According to G₀W₀@r2SCAN, Ag2TiS3 in P31m has a hot-electron lifetime 15 eV above the conduction band edge (G0W0) of 0.46 fs.